Calculated properties

Ag2ZnPbS4 in I-4, -0.5% biaxial strain in the (001) plane by r2SCAN+rVV10 => volume per atom 23 Å³ per atom
GaPdNb in P6₃/mmc by mBEEF => volume per atom 16 Å³ per atom